Calculated properties

AM05 run on MgTiCu₄ in #123, neutral vacancy on the Cu sublattice (V_Cu) (14-fold site), 24-site supercell finished: density of states within about 0.4 eV of the Fermi level = 0.633 states/eV per atom, spin polarisation near the Fermi level = 2.99 %, largest spin moment on one atom = 0.179 μB
PBEsol run on ZrV₂Ga₄ in #139, Ta substituting for Zr (Ta_Zr), 1-in-4 replacement finished: density of states within about 0.4 eV of the Fermi level = 0.501 states/eV per atom
HSE06 run on CoGa₂Al₆ in #157, neutral Al on the Ga site (Al_Ga), 54-site supercell finished: density of states within about 0.4 eV of the Fermi level = 0.221 states/eV per atom
PBEsol run on SrAs3 in C2/m, Ge substituting for As (6-fold site), 8.33% Ge finished: density of states within about 0.4 eV of the Fermi level = 0.184 states/eV per atom